We ran SevenNet-l3i5 (machine-learned potential) on Mn$_{4}$N$_{3}$ [I4/mmm] and found that its lowest optical phonon at the zone centre (negative if imaginary) is 77.50 cm⁻¹. We ran PET-OMat-S (machine-learned potential) on Hf3GaC [Pm-3m] and found that its lowest optical phonon at the zone centre (negative if imaginary) is 103.9 cm⁻¹. We ran MACE-MPA-0 (machine-learned potential) on ScAgCr$_{2}$O$_{8}$ [I$\bar{4}$m2] and found that its lowest optical phonon at the zone centre (negative if imaginary) is 66.87 cm⁻¹. When SrAuP [I$\bar{4}$m2] is calculated with r2SCAN meta-GGA, the lowest optical phonon at the zone centre (negative if imaginary) is 55.07 cm⁻¹. When ordered Ga$_{0.25}$Al$_{0.75}$As [R3m] (under biaxial strain of -3% in the (0001) plane, other dimensions fixed) is calculated with DFT (PBEsol), the lowest optical phonon at the zone centre (negative if imaginary) is 51.27 cm⁻¹. We ran DFT (PBEsol) on ordered Hf$_{0.5}$Zr$_{0.5}$Ni$_{2}$ [F$\bar{4}$3m] and found that its lowest optical phonon at the zone centre (negative if imaginary) is 91.08 cm⁻¹. When KTlBr$_{2}$ [R$\bar{3}$m] is calculated with N12, the lowest optical phonon at the zone centre (negative if imaginary) is 42.35 cm⁻¹, the mean electronic relative permittivity is 3.301, the long-wavelength refractive index (mean over directions) is 1.817 and the birefringence (extraordinary less ordinary index) is -0.049. When Mo$_{6}$Ru$_{7}$ [R$\bar{3}$m] is calculated with PET-OMat-S (machine-learned potential), the lowest optical phonon at the zone centre (negative if imaginary) is -56.32 cm⁻¹. We ran DFT (PBEsol) on MgBeSi$_{2}$As$_{4}$ [I$\bar{4}$] and found that its lowest optical phonon at the zone centre (negative if imaginary) is 84.31 cm⁻¹. We ran DFT (PBEsol) on BaPdO$_{3}$ [P6$_{3}$mc] and found that its lowest optical phonon at the zone centre (negative if imaginary) is 81.95 cm⁻¹, its mean electronic relative permittivity is 5.746 and its long-wavelength refractive index (mean over directions) is 2.397. We ran DFT-LDA on Cr$_{2}$FeN [P6$_{3}$/mmc] and found that its lowest optical phonon at the zone centre (negative if imaginary) is 80.27 cm⁻¹. When C$_{6}$F$_{8}$O$_{4}$ [P$\bar{1}$] (6 GPa) is calculated with HSE06+D3(BJ), the lowest optical phonon at the zone centre (negative if imaginary) is 77.96 cm⁻¹. We ran DFT (PBEsol) on RbPbRhF$_{6}$ [F$\bar{4}$3m] and found that its lowest optical phonon at the zone centre (negative if imaginary) is -115.5 cm⁻¹, its mean electronic relative permittivity is 3.366, its long-wavelength refractive index (mean over directions) is 1.835 and its birefringence (extraordinary less ordinary index) is 0.000. We ran PET-MAD-S 1.6 (machine-learned potential) on In$_{7}$GaP$_{5}$Sb$_{3}$ [R3m] and found that its lowest optical phonon at the zone centre (negative if imaginary) is 22.72 cm⁻¹. We ran PET-MAD-S 1.6 (machine-learned potential) on Rb$_{3}$NaAu$_{2}$P$_{2}$ [Pm] and found that its lowest optical phonon at the zone centre (negative if imaginary) is 36.92 cm⁻¹. We ran PET-OMat-S (machine-learned potential) on EuAg4Sn [F-43m] and found that its lowest optical phonon at the zone centre (negative if imaginary) is 42.70 cm⁻¹. We ran HSE12s on YLuIn$_{2}$Al$_{4}$ [P4/mmm] and found that its lowest optical phonon at the zone centre (negative if imaginary) is 82.49 cm⁻¹. When Hf$_{4}$Zn$_{2}$Cd$_{5}$ [P2/m] is calculated with SevenNet-l3i5 (machine-learned potential), the lowest optical phonon at the zone centre (negative if imaginary) is 39.75 cm⁻¹. We ran MACE-MPA-0 (machine-learned potential) on HfZr$_{2}$MoN$_{4}$ [C2] and found that its lowest optical phonon at the zone centre (negative if imaginary) is -77.13 cm⁻¹. When Ta$_{3}$W$_{3}$Cr$_{2}$ [Immm] is calculated with DFT (PBEsol), the lowest optical phonon at the zone centre (negative if imaginary) is 94.16 cm⁻¹. When Mn$_{5}$S$_{6}$ [P$\bar{3}$1c] is calculated with SevenNet-l3i5 (machine-learned potential) (remark: not the ground state), the lowest optical phonon at the zone centre (negative if imaginary) is 69.06 cm⁻¹. When Mn5B2Ga [I4/mcm] is calculated with SevenNet-0 (machine-learned potential), the lowest optical phonon at the zone centre (negative if imaginary) is 65.71 cm⁻¹. When Mn$_{5}$Fe$_{2}$Ni$_{7}$ [P4/mmm] is calculated with MEAM (force field), the lowest optical phonon at the zone centre (negative if imaginary) is 57.25 cm⁻¹. We ran DFT (PBEsol) on Sc3CuAu [P2/m] and found that its lowest optical phonon at the zone centre (negative if imaginary) is 40.49 cm⁻¹.